Calculated properties

* Al$_{6}$Cr (Cmcm, orthorhombic): r2SCAN meta-GGA magnetic moment 0.00 Bohr magnetons per atom
* C14 Co$_{3}$Mo$_{2}$Si: DFT (PBEsol) V/N 11.7 Å³ per atom
* InVO4 (Cmcm), wavelength: 190, thickness: 2000, diameter: 50, bias: 3, gap: HSE06, bands: semilocal: HSE06, with r2SCAN's spin-orbit correction calculated absorber energy bandgap (E$_{g}$) in the photodiode 4.71 eV
* Nb$_{3}$Bi$_{3}$Sr$_{2}$O$_{14}$ (P$\bar{1}$, triclinic), gap: HSE06: Meep, on r2SCAN with the gap of HSE06 two-pitch best-focus delta of the mask 14.1 nm, image contrast of the mask's dense lines 99.9 %
* beta-V$_{4}$As$_{3}$: r2SCAN meta-GGA calculated bandgap energy 0.00 eV
* hexagonal Laves phase Cr$_{2}$Ta: r2SCAN meta-GGA incompressibility 260 GPa
* MnNi2As (Fm-3m), (111) surface: r2SCAN meta-GGA surface energy σ 0.57 J/m^2
* GaEr$_{2}$Te (Cmcm, orthorhombic): r2SCAN meta-GGA calculated density 8.67 g/cm3, decomposition energy (negative if stable) 1 meV atom⁻¹, DOS at the Fermi level 0.58 per eV per atom